Simulation summary

| formula | space group | system | method | remark | energy of formation [eV] |
|---|---|---|---|---|---|
| TiCr2Mn intermetallic | F-43m | neutral Mn antisite on the Cr site (MnCr) (next to 4 Cr and 4 Mn), 32-atom host supercell, chemical potentials taken from the elemental phases | vdW-DF2 | doubtful: it includes the strain energy of another functional's geometry | -0.2 |
| Ti2WC2Si | P3m1 | neutral Si antisite on the W site (SiW) (3-fold site), 48-atom host supercell, chemical potentials taken from the elemental phases | HSE06 | doubtful: it includes the strain energy of another functional's geometry | 1.6 |
| magnesium scandium germanide (Mg2ScGe) | P4/mmm | neutral missing Sc atom (VSc), 32-atom host supercell, chemical potentials taken from the elemental phases | HSE06 | doubtful: it includes the strain energy of another functional's geometry | 1.2 |
| ordered GaP0.75As0.25 | Pm | neutral native As interstitial (As_{i}), 32-atom host supercell, chemical potentials taken from the elemental phases | r²SCAN+rVV10 | doubtful: it includes the strain energy of another functional's geometry | 4.1 |
| magnesium cadmium zinc selenide (Mg4CdZnSe6) | P2/m | neutral missing Cd atom (VCd), 48-atom host supercell, chemical potentials taken from the elemental phases | PET-OMAD-S+D3(BJ) (machine-learned potential) | - | 2.1 |
| TaRuCoZn | F-43m | neutral Ru vacancy, 32-atom cell, from the pure elements | OFR2 | doubtful: it includes the strain energy of another functional's geometry | 1.8 |
| Zr5Hf2C3N4 | Cm | neutral missing Zr atom (VZr) (site 3 of 5), 42-atom host supercell, chemical potentials taken from the elemental phases | HSE06 | doubtful: it includes the strain energy of another functional's geometry | 3.5 |
| Sc4AsSbBi2 | P2/m | neutral missing Bi atom (VBi) (site 2 of 2), 32-atom host supercell, chemical potentials taken from the elemental phases | SevenNet-l3i5 (machine-learned potential) | - | 2.1 |